(001)-oriented rock-salt CsI surface, 11.4 Å thick film
functional: DFT-LDA
electron affinity χ: 1.23 eV
experimental value: CsI (Pm-3m): electron affinity = 0.1 eV